crystal & space group & system & functional & electron affinity (EA) [eV] \\
\hline
AlIn2PAs2(010) & #8 & 8.2 Å slab & RPBE & 3.72 \\